nitrogen on the oxygen site with added hydrogen near the interface of a-SiO$_2$ on a-InGaZnO$_4$ (d$_{int}$ = 3.0 Å (in a-InGaZnO$_4$, from interface #1)) was studied in DFT (r2SCAN) (remark: one site in one model; a metastable level in HSE06; the glass itself may hold the carrier; the passivant doesn't stay bonded at the defect; includes a wider rearrangement of the stack; an unsure charge correction; its depth differs with its charge; the same calculation in HSE06 missed its lab check), where its trap energy E$_T$ − E$_V$ for the +3/+2 transition, with respect to the a-InGaZnO$_4$ valence band equals 0.41 eV.